DFT results

HISS predicts that H_i defect in amorphous Sn-Zn oxide, cation ratio Sn:Zn = 1:2 (Fermi level at the conduction band minimum, against ½H2) (remark: a learned potential made the glass; not checked against measurements; some of its traps are shallow in r2SCAN, and may ionise in a larger cell) has a formation energy standard deviation among defect sites, charge -1 of 0.46 eV and an intersite standard deviation of the energy of formation at charge -1 (hydride centres only at charge -1) of 0.40 eV.